DFT results

1. triclinic V7TaSr32N32 (space group P1, triclinic): DFT (r2SCAN) calculated density 4.66 g/cm3, E_compound − E_competing phases 25 meV atom⁻¹, cohesive energy (E_coh) 4.60 eV/atom
2. orthorhombic In4NiCa (space group Pmma, orthorhombic): DFT (r2SCAN) calculated density 6.87 g/cm3, E_compound − E_competing phases 59 meV atom⁻¹, cohesive energy (E_coh) 3.05 eV/atom, electronic DOS g(E_F) 0.37 per eV per atom
3. monoclinic AuSi15B8P8 (space group C2, monoclinic): DFT (r2SCAN) calculated density 3.22 g/cm3, E_compound − E_competing phases 111 meV atom⁻¹, cohesive energy (E_coh) 4.82 eV/atom, electronic DOS g(E_F) 0.10 per eV per atom
4. triclinic Ga7MgLa8O24 (space group P-1, triclinic): hybrid DFT (HSE06) calculated density 7.02 g/cm3, E_compound − E_competing phases 62 meV atom⁻¹
5. Cd4ZnTe5 (space group R3m): r2SCAN+rVV10 calculated density 5.75 g/cm3, E_compound − E_competing phases 13 meV atom⁻¹, cohesive energy (E_coh) 2.44 eV/atom
6. orthorhombic ordered Cs1.75Rb0.25PdI6 (space group Fmm2, orthorhombic): HSEsol calculated density 5.18 g/cm3, E_compound − E_competing phases 5 meV atom⁻¹
7. tetragonal Bi4Ti (space group P4/mcc, tetragonal): r2SCAN+rVV10 calculated density 10.05 g/cm3, E_compound − E_competing phases 70 meV atom⁻¹, cohesive energy (E_coh) 3.07 eV/atom, electronic DOS g(E_F) 0.68 per eV per atom
8. hexagonal NiMg2Ca2As3 (space group P63/mmc, hexagonal): DFT (r2SCAN) calculated density 3.97 g/cm3, E_compound − E_competing phases 45 meV atom⁻¹, cohesive energy (E_coh) 3.61 eV/atom, electronic DOS g(E_F) 0.31 per eV per atom